Calculated properties

When Ga substituting for Al near the a-Al2O3/a-InGaZnO4 interface (5.1 Å into the amorphous Al2O3 from interface 1, at a site bonded to 5 O) is calculated with HISS (remark: one site in one model; shallow levels aren't counted), the q for E_VBM ≤ EF ≤ E_CBM in a-InGaZnO4 is 0.00 e.
We ran r²SCAN on aluminum on gallium's site with extra hydrogen near the interface of amorphous SiO2 on amorphous InGaZnO4, model 2 (6.4 Å into the amorphous InGaZnO4 from interface 1) (remark: one site in one model; shallow levels aren't counted) and found that its q for E_VBM ≤ EF ≤ E_CBM in a-InGaZnO4 is 1 e.